Computed values

With r²SCAN+rVV10, we obtain for LaAlOx glass (La:Al = 54:46) (remark: a learned potential made the glass) a density of 5.093 g/cm³, a Young's modulus of 91.617 GPa, a mean coordination of the cations of 5.608, a mean bond length of 2.249 Å and a formation energy of -3.516 eV/atom.